First-principles data

Calculations on ZnSc2In (Cmcm, orthorhombic) with r2SCAN (remark: doubtful: the cells may differ in a second way, such as a distortion that only some of them made, so their differences needn't come from the stated change) yield a density of states within about 0.2 eV of the Fermi energy of 0.704 states/eV per atom.